Simulation summary

With PBE+U, we obtain for K3PdMnO4 [Cmcm] a formation energy per atom of -1.61 eV per atom. With PBEsol, we obtain for Co2AgCu3 [Pm] a formation energy per atom of 0.21 eV per atom. With PBEsol, we obtain for tetragonal KNa₂CuO₂ [I4mm] a formation energy per atom of -1.13 eV per atom. Calculations on quartz (silica) [P3₂21] with r2SCAN+D3(BJ) (remark: doubtful: it includes the strain energy of another functional's geometry) yield a formation energy per atom of -3.07 eV per atom. In experiments on it, the formation enthalpy is -910.94 kJ/mol, or -3.1471 eV/atom (alpha, 298 K).